Calculated properties

formula & case & theory & remark & (-1/-2) charge transition level above the VBM of 4H-SiC [eV] \\
\hline
Si vacancy with added 2 H near the interface of SiO2 on the polar faces of 4H-SiC & 3.2 Å into the 4H-SiC from interface 1, the Si face, (0001), of 4H-SiC against SiO2 & DFT (r2SCAN) & one site in one model; the same calculation in HSE06 missed its lab check & 1.68 \\